Simulation summary

At the r2SCAN level, Ga2 Mg1 Ni1 Pd4 [P4/mmm, No. 123] shows a real relative permittivity (n² − k²) at 633 nm of -12 and a dielectric loss factor ε″ at 633 nm wavelength of 17.
At the r2SCAN level, Mg1 Ni2 Sr2 [Immm, No. 71] shows a real relative permittivity (n² − k²) at 633 nm of -4.3 and a dielectric loss factor ε″ at 633 nm wavelength of 17.
According to r2SCAN, Al3 Ni1 Zr2 [R-3m, No. 166] has a real relative permittivity (n² − k²) at 633 nm of -0.13 and a dielectric loss factor ε″ at 633 nm wavelength of 18.
At the r2SCAN level, Au2 Ca1 Y1 [P4/mmm, No. 123] shows a real relative permittivity (n² − k²) at 633 nm of -5.8 and a dielectric loss factor ε″ at 633 nm wavelength of 5.0.
At the r2SCAN level, Zr5ZnBi3 [P63/mcm] shows a real relative permittivity (n² − k²) at 633 nm of 0.63 and a dielectric loss factor ε″ at 633 nm wavelength of 19.
According to r²SCAN+rVV10, niobium triselenide (NbSe3) [P2_1/m, No. 11] has a real relative permittivity (n² − k²) at 633 nm of 11 and a dielectric loss factor ε″ at 633 nm wavelength of 11.
According to r2SCAN, Pt3 Sc2 Sr1 [P4/mmm, No. 123] has a real relative permittivity (n² − k²) at 633 nm of -6.8 and a dielectric loss factor ε″ at 633 nm wavelength of 13.
At the r2SCAN level, Ga1 La4 O1 Sn1 [Cmcm, No. 63] shows a real relative permittivity (n² − k²) at 633 nm of 0.55 and a dielectric loss factor ε″ at 633 nm wavelength of 16.
At the r2SCAN level, MnIr7 [Fm-3m] shows a real relative permittivity (n² − k²) at 633 nm of -20 and a dielectric loss factor ε″ at 633 nm wavelength of 31.
At the r2SCAN level, Sc2CoCu [Fm-3m] shows a real relative permittivity (n² − k²) at 633 nm of -1.0 and a dielectric loss factor ε″ at 633 nm wavelength of 18.
According to r2SCAN, Ba1 Ga2 Rh2 [Fddd, No. 70] has a real relative permittivity (n² − k²) at 633 nm of -0.33 and a dielectric loss factor ε″ at 633 nm wavelength of 20.
At the r2SCAN level, In1 La2 Rh1 [Cmcm, No. 63] shows a real relative permittivity (n² − k²) at 633 nm of 2.0 and a dielectric loss factor ε″ at 633 nm wavelength of 16.
According to r2SCAN, Cu4 Ni1 Zr1 [F-43m, No. 216] has a real relative permittivity (n² − k²) at 633 nm of -8.5 and a dielectric loss factor ε″ at 633 nm wavelength of 31.
At the r2SCAN level, Cu4 P3 Sr1 [P4/mmm, No. 123] shows a real relative permittivity (n² − k²) at 633 nm of 8.1 and a dielectric loss factor ε″ at 633 nm wavelength of 6.7.
At the r2SCAN level, Ba3 Cu2 Ge4 [C2/m, No. 12] shows a real relative permittivity (n² − k²) at 633 nm of 3.0 and a dielectric loss factor ε″ at 633 nm wavelength of 9.8.
At the r2SCAN level, Al2 Cu2 Hf1 Mg1 Pd2 [P-4m2, No. 115] shows a real relative permittivity (n² − k²) at 633 nm of -4.9 and a dielectric loss factor ε″ at 633 nm wavelength of 16.
At the r2SCAN level, Ca2Pd4Ga3Si [P-4m2] shows a real relative permittivity (n² − k²) at 633 nm of -15 and a dielectric loss factor ε″ at 633 nm wavelength of 14.
At the r²SCAN+rVV10 level, Ac2IrBr [R-3m] shows a real relative permittivity (n² − k²) at 633 nm of 6.3 and a dielectric loss factor ε″ at 633 nm wavelength of 4.2.
According to r2SCAN, YPtGa3 [I4mm] has a real relative permittivity (n² − k²) at 633 nm of -4.9 and a dielectric loss factor ε″ at 633 nm wavelength of 24.
According to r2SCAN, Al1 Ga8 Mg2 [P4/mmm, No. 123] has a real relative permittivity (n² − k²) at 633 nm of -43 and a dielectric loss factor ε″ at 633 nm wavelength of 29.
According to r²SCAN+rVV10, Ag1 Au2 Ge1 Se4 [I222, No. 23] has a real relative permittivity (n² − k²) at 633 nm of 9.4 and a dielectric loss factor ε″ at 633 nm wavelength of 2.0.
According to r2SCAN, Ag1 In5 [Cmmm, No. 65] has a real relative permittivity (n² − k²) at 633 nm of -40 and a dielectric loss factor ε″ at 633 nm wavelength of 16.
At the r2SCAN level, As4 Hf1 Mo1 [Cm, No. 8] shows a real relative permittivity (n² − k²) at 633 nm of 18 and a dielectric loss factor ε″ at 633 nm wavelength of 22.
According to r2SCAN, C1 Ru3 Sc1 [Pm-3m, No. 221] has a real relative permittivity (n² − k²) at 633 nm of 18 and a dielectric loss factor ε″ at 633 nm wavelength of 14.